Computed values

crystal, space group, case, theory, remark, result
TiTa2W3, "P4/mmm, tetragonal", "Mo substitutional on Ta, 1 out of 8", HSE06, -, density of states within about 0.4 eV of the Fermi energy 0.828 states/eV per atom
CaAgGe2, "Pnma, orthorhombic", -, HSE06, -, density of states within about 0.4 eV of the Fermi energy 0.207 states/eV per atom
1T-VSe2, -, "Pb substitutional on vanadium, 11.1% Pb-doped", r2SCAN+D3(BJ), -, density of states within about 0.4 eV of the Fermi energy 0.481 states/eV per atom; spin polarisation in the vicinity of the Fermi level 56.29 %; cell spin magnetic moment 8.706 Bohr magnetons; largest single-site spin moment (m_max) 1.716 Bohr magnetons
W3VS6Se2, Imm2, "neutral S-on-Se antisite, 24-atom cell", TM, -, density of states within about 0.4 eV of the Fermi energy 0.304 states/eV per atom
Ca2Ag6Zn, "P-3m1, trigonal", -, r²SCAN, -, density of states within about 0.4 eV of the Fermi energy 0.342 states/eV per atom
SrCaPt2SiGe5, "Amm2, orthorhombic", -, r2SCAN-L, -, density of states within about 0.4 eV of the Fermi energy 0.327 states/eV per atom
MnSnSb2O8, "Cmmm, orthorhombic", -, r²SCAN, not the ground state, density of states within about 0.4 eV of the Fermi energy 0.156 states/eV per atom; spin polarisation in the vicinity of the Fermi level 89.01 %; largest single-site spin moment (m_max) 4.251 Bohr magnetons
Sc5Ga2Te, "Fmmm, orthorhombic", "Si substitutional on Ga, 1 out of 8", LDA, -, density of states within about 0.4 eV of the Fermi energy 1.216 states/eV per atom
NbIr2Cu, I4/mmm, "Fe substituting for Cu, 12.5% Fe", HSE06, -, density of states within about 0.4 eV of the Fermi energy 0.386 states/eV per atom; spin polarisation in the vicinity of the Fermi level -1.19 %; cell spin magnetic moment 3.679 Bohr magnetons; largest single-site spin moment (m_max) 3.425 Bohr magnetons
Y5Ni2As, "Fmmm, orthorhombic", -, LDA, -, density of states within about 0.4 eV of the Fermi energy 0.941 states/eV per atom
Zr5Ge3, "Fmmm, orthorhombic", -, PBEsol, -, density of states within about 0.4 eV of the Fermi energy 0.897 states/eV per atom
BaPtIn5, "P4/mmm, tetragonal", "neutral In vacancy (3-fold site), 28 atoms/cell", LDA, -, density of states within about 0.4 eV of the Fermi energy 0.433 states/eV per atom
AgCu2I4, "I-4, tetragonal", -, r2SCAN+SOC, -, density of states within about 0.4 eV of the Fermi energy 0.679 states/eV per atom
Al3B5P5As3, "P3m1, trigonal", -, PBEsol, -, density of states within about 0.4 eV of the Fermi energy 0.123 states/eV per atom
Ti5Nb2Au, "I4/mmm, tetragonal", "neutral Ti vacancy (next to 2 Au, 4 Nb and 2 Ti), 32 atoms/cell", PBEsol, -, density of states within about 0.4 eV of the Fermi energy 1.373 states/eV per atom
Mg4LaY, F-43m, "Hf substituting for Y, 1 in 8", optB88-vdW, -, density of states within about 0.4 eV of the Fermi energy 1.035 states/eV per atom
InTe-II, -, "Sn substitutional on In, 1 out of 16", MS-B86bl, -, density of states within about 0.4 eV of the Fermi energy 0.439 states/eV per atom
Zr2Co6B, "Fm-3m, cubic", "neutral Zr-on-Co antisite, 36 atoms/cell", r²SCAN, -, density of states within about 0.4 eV of the Fermi energy 0.455 states/eV per atom; spin polarisation in the vicinity of the Fermi level -25.44 %; cell spin magnetic moment 11.51 Bohr magnetons; largest single-site spin moment (m_max) 1.054 Bohr magnetons
La4Lu2IrTe2, "Amm2, orthorhombic", -, optPBE-vdW, -, density of states within about 0.4 eV of the Fermi energy 0.998 states/eV per atom
Sc6AsS5, "C2/m, monoclinic", "Ti substitutional on Sc (site 2 of 2), 4.17% Ti-doped", r2SCAN+D3(BJ), -, density of states within about 0.4 eV of the Fermi energy 0.496 states/eV per atom
Fe4Pt3Ni, "C2/m, monoclinic", "Co substitutional on Pt (next to 8 Fe, 2 Ni and 2 Pt), 8.33% Co-doped", PBEsol, -, density of states within about 0.4 eV of the Fermi energy 0.848 states/eV per atom; spin polarisation in the vicinity of the Fermi level -25.13 %; cell spin magnetic moment 51.74 Bohr magnetons; largest single-site spin moment (m_max) 2.839 Bohr magnetons
ordered Sn0.5Ge0.25Si0.25, "Pm, monoclinic", "Sb substitutional on Sn (site 4 of 6), 1 out of 12", r2SCAN+D3(BJ), -, density of states within about 0.4 eV of the Fermi energy 0.164 states/eV per atom
L12 ScIr3, Pm-3m, "Nb substituting for Sc, 1 in 8", r2SCAN+D3(BJ)+SOC, -, density of states within about 0.4 eV of the Fermi energy 0.843 states/eV per atom
TiMn2Pt, "P4/mmm, tetragonal", "Zr substitutional on Ti, 1 out of 8", r²SCAN, -, density of states within about 0.4 eV of the Fermi energy 0.884 states/eV per atom; cell spin magnetic moment 0.001 Bohr magnetons; largest single-site spin moment (m_max) 3.807 Bohr magnetons